Simulation summary

B3LYP-D4/C-PCM with no outer waters gives the [Co(C10H12N2O8)(H2O)]²⁻ anion in water (capped trigonal prismatic, quartet, ligand bound by 2 amine N and 4 carboxyl O; ligand, in any protonation state: ethylenediaminetetraacetate) a shortest Co–O bond distance to the ligand's carboxyl O of 2.129 Å, a longest Co–O coordination bond length to a carboxyl donor atom of 2.260 Å, a shortest bond length from Co to the ligand's amine N of 2.264 Å, a longest bond length from Co to the ligand's amine N of 2.269 Å and a Co–OH2 bond length of 2.336 Å.